formula	system	method	remark	breaking Al-N bond distance at the TS [angstrom]	TS imaginary mode frequency with a frozen slab (absolute value) [cm⁻¹]	net Bader charge of the adsorbate at the transition state [e]	E_ZPE(TS) − E_ZPE(IS) [eV]
decomposition of Al(Me-amd)(C2H5)* to Al(C2H5)* + Me-amd* on the Al-terminated (10-11) face of Ni2Al3	Me-amd: N,N'-dimethylacetamidinate	rev-vdW-DF2	DFT didn't follow the whole path	2.48	76	-0.73	0.00